Simulation summary

* Ti-Cu-Al compound Ti2CuAl3 (R-3m, No. 166), +1.5% biaxial strain in the (11-20) plane: EAM (force field) (remark: doubtful: it relaxed to a cell whose proportions differ from the given one's by over 8%; without LO-TO splitting) highest Γ-point phonon frequency 426 cm-1
* CdSiPBi (I212121): BEEF-vdW (remark: without LO-TO splitting) highest Γ-point phonon frequency 393 cm-1
* Y-In compound Y2In (P6_3/mmc, No. 194), +2.4% uniaxial strain along [1-100], other dimensions held: PET-OMat-S (machine-learned potential) (remark: without LO-TO splitting) highest Γ-point phonon frequency 151 cm-1
* Ta-Pt compound Ta4Pt (Fmmm, No. 69): HISS (remark: without LO-TO splitting) highest Γ-point phonon frequency 181 cm-1
* rock-salt ScSe (Fm-3m, No. 225): SevenNet-l3i5 (machine-learned potential) (remark: without LO-TO splitting) highest Γ-point phonon frequency 228 cm-1
* Ag-In-Sn compound AgInSn2 (P4/mmm, No. 123), +2.25% shear strain between [100] and [001]: hybrid DFT (HSE06) (remark: without LO-TO splitting) highest Γ-point phonon frequency 105 cm-1
* HfN2OZr (I4mm, No. 107): DFT-PBEsol (remark: without LO-TO splitting) highest Γ-point phonon frequency 781 cm-1
* Co-Pt compound Co5Pt (Cmmm, No. 65): EAM (force field) (remark: without LO-TO splitting) highest Γ-point phonon frequency 295 cm-1
* Mg2S3SeZn2 (Pm, No. 6), +0.8% uniaxial strain along [010]: DFT-PBEsol (remark: without LO-TO splitting) highest Γ-point phonon frequency 353 cm-1
* Rb2NbO3F (I4mm): SevenNet-0 (machine-learned potential) (remark: without LO-TO splitting) highest Γ-point phonon frequency 782 cm-1
* ScInN2 (scandium indium nitride) (Pmm2, No. 25): DFT-PBEsol (remark: without LO-TO splitting) highest Γ-point phonon frequency 600 cm-1
* Ta-Pt compound TaPt (P4/nmm, No. 129): DFT-PBEsol (remark: without LO-TO splitting) highest Γ-point phonon frequency 181 cm-1
* Ba4Bi2O (barium bismuth oxide) (I4mm, No. 107): DFT-PBEsol (remark: without LO-TO splitting) highest Γ-point phonon frequency 230 cm-1
* Ba-Rh-Ga compound BaRh2Ga (R-3m, No. 166): DFT-PBEsol (remark: without LO-TO splitting) highest Γ-point phonon frequency 230 cm-1
* CaCdO2 (R-3m): PET-OMAD-S (machine-learned potential) (remark: without LO-TO splitting) highest Γ-point phonon frequency 441 cm-1
* NiAs-type SnCu (P63/mmc), +1.5% shear strain between [0001] and [11-20]: DFT (r2SCAN) (remark: without LO-TO splitting) highest Γ-point phonon frequency 230 cm-1
* NbTaCo (Imma): DFT-PBEsol (remark: without LO-TO splitting) highest Γ-point phonon frequency 302 cm-1
* Sr-In compound SrIn5 (P6/mmm, No. 191), +3.38% shear strain between [11-20] and [0001]: DFT-PBEsol (remark: without LO-TO splitting) highest Γ-point phonon frequency 132 cm-1
* La-Nb-Al compound LaNbAl4 (F-43m, No. 216), on the lattice of ScNbAl4: DFT (r2SCAN) (remark: without LO-TO splitting) highest Γ-point phonon frequency 521 cm-1
* GeO4V (I-4, No. 82), -1% uniaxial strain along [001]: DFT-PBEsol (remark: without LO-TO splitting) highest Γ-point phonon frequency 833 cm-1
* Pb3CdTe4 (lead cadmium telluride) (Pmmm, No. 47), -2% biaxial strain in the (001) plane: PET-OMAD-S (machine-learned potential) (remark: without LO-TO splitting) highest Γ-point phonon frequency 115 cm-1
* Heusler Fe2MnSi: hybrid DFT (HSE06) (remark: doubtful; without LO-TO splitting) highest Γ-point phonon frequency 519 cm-1
* Ag4GeSiTe6 (Cm, No. 8): MACE-MPA-0 (machine-learned potential) (remark: without LO-TO splitting) highest Γ-point phonon frequency 314 cm-1
* 1T-TaSe2 (P-3m1), +1.6% uniaxial strain along [11-20]: r²SCAN+D3(BJ) (remark: without LO-TO splitting) highest Γ-point phonon frequency 266 cm-1
* Rb2AcYS4 (rubidium actinium yttrium sulfide) (P2/m, No. 10), on the lattice of Rb2AcYSe4: DFT-PBEsol (remark: without LO-TO splitting) highest Γ-point phonon frequency 239 cm-1
* CuAuCdGeS3Te (P1), at 4 GPa: DFT-PBEsol (remark: without LO-TO splitting) highest Γ-point phonon frequency 381 cm-1
* Sc-Ru-Ni compound Sc2RuNi (Fm-3m, No. 225): PET-OMat-S (machine-learned potential) (remark: without LO-TO splitting) highest Γ-point phonon frequency 260 cm-1
* β-SrBr2 (Fm-3m): revPBE0 (remark: without LO-TO splitting) highest Γ-point phonon frequency 106 cm-1
* MgHf3N4 (magnesium hafnium nitride) (Pm-3m, No. 221), +1.2% shear strain between [001] and [110]: hybrid DFT (HSE06) (remark: without LO-TO splitting) highest Γ-point phonon frequency 558 cm-1
* Cs6AgAuO2 (cesium silver gold oxide) (P-6m2, No. 187): DFT (r2SCAN) (remark: without LO-TO splitting) highest Γ-point phonon frequency 318 cm-1
* Sr3Sc2Ag2O5Se2 (I4/mmm): DFT (r2SCAN) (remark: without LO-TO splitting) highest Γ-point phonon frequency 755 cm-1
* Sr2Ca2Sb2S (I4/mmm): hybrid DFT (HSE06) (remark: without LO-TO splitting) highest Γ-point phonon frequency 407 cm-1